Simulation summary

We ran r2SCAN+rVV10 on MoZrHfTe6 in #156 and found that its DOS within ~0.2 eV of EF is 0.376 states/eV per atom. When AlTa in #65 is calculated with HSE06, the DOS within ~0.2 eV of EF is 0.296 states/eV per atom and the average band velocity magnitude at EF is 6.162 10⁵ m/s. When InAgAu in #216 is calculated with WC, the DOS within ~0.2 eV of EF is 0.401 states/eV per atom and the average band velocity magnitude at EF is 10.94 10⁵ m/s. We ran HSE06 on TiP-type zirconium monophosphide and found that its DOS within ~0.2 eV of EF is 0.242 states/eV per atom. When Nb4C2SnS in P-6m2 is calculated with LDA, the DOS within ~0.2 eV of EF is 0.443 states/eV per atom. When A15-type V3Ge (+1.2% axial strain in the [110] direction) is calculated with PBEsol, the DOS within ~0.2 eV of EF is 1.516 states/eV per atom, the strain energy is 0.146 meV per atom and the uniaxial stress (+ tensile, − compressive) is 1.472 GPa. When TiNb2RuN4 in Pmm2 is calculated with HISS, the DOS within ~0.2 eV of EF is 0.117 states/eV per atom. When Heusler Co2FeGe in #225 (+0.8% axial strain in the [111] direction) is calculated with PBEsol, the DOS within ~0.2 eV of EF is 1.175 states/eV per atom, the average band velocity magnitude at EF is 2.100 10⁵ m/s, the DOS spin polarization near EF is -67.77 %, the largest local magnetic moment (spin contribution) is 2.801 μ_B, the strain energy is 0.638 meV per atom and the uniaxial stress (+ tensile, − compressive) is 2.386 GPa. When TiMo2Co in Imm2 is calculated with HSEsol, the DOS within ~0.2 eV of EF is 0.460 states/eV per atom, the DOS spin polarization near EF is 2.83 % and the largest local magnetic moment (spin contribution) is 1.918 μ_B. When NbTiGe in #46 is calculated with rev-vdW-DF2, the DOS within ~0.2 eV of EF is 0.644 states/eV per atom. When MoTa2Ti in #225 (in the TiV2Mo lattice) is calculated with HSE06, the DOS within ~0.2 eV of EF is 1.035 states/eV per atom and the average band velocity magnitude at EF is 6.245 10⁵ m/s. When CrB-type VB in Cmcm (+2.4% biaxial strain in the (100) plane, other dimensions held) is calculated with optB88-vdW, the DOS within ~0.2 eV of EF is 0.344 states/eV per atom, the average band velocity magnitude at EF is 3.705 10⁵ m/s, the strain energy is 21.40 meV per atom and the average in-plane stress (tensile positive) is 14.77 GPa.